Simulation summary

[HSEsol] SrScIn, (100) film, about 7 Å thick (on the ordered crystal's own axes), with Sn for the outermost In: WF = 3.20 eV